| formula | symmetry | functional | remark | result |
|---|---|---|---|---|
| SC16 gallium arsenide | - | r2SCAN + spin-orbit coupling | The undoped crystal's own electrons and holes change the coefficient by 10 μV/K or more up to 10¹⁹ per cm³ at 300 K, up to 10¹⁹ at 600 K and up to 10²⁰ at 900 K, and the second set's often at heavier doping and lower temperature too. Those values, of which some even have their sign reversed, hang on the gap, and on giving electrons and holes the same relaxation time. r2SCAN can close a real gap | undoped thermopower S at room temperature with relaxation time inversely proportional to the DOS -74 μV K⁻¹; undoped thermopower S at 600 K with relaxation time inversely proportional to the DOS -59 μV K⁻¹; undoped thermopower S at 900 K with relaxation time inversely proportional to the DOS -50 μV K⁻¹ |
| tetragonal Cd2GeP4Si | I-4 | DFT-r2SCAN | - | n_o 3.200; n (E ∥ c) 3.186 |